Computed values

tetragonal Pd2AuPb (space group P4/mmm) by r²SCAN -> bulk modulus B 127 GPa
NbMnCo2Sb2 (space group I-42d) by r²SCAN -> bulk modulus B 142 GPa
PtSbI (space group P21/m) by r²SCAN+rVV10 -> bulk modulus B 25 GPa
cubic ordered AcTe0.5Se0.5 (space group Fd-3m) by r²SCAN+rVV10 -> bulk modulus B 63 GPa